Simulation summary

Within DFT-LDA, Ga$_2$Al$_2$TeSe$_5$ [P1, no. 1] is found to have an energy of mixing from GaAlSe3 and GaAlTe3 in the Cc structure of 3.648 meV/atom.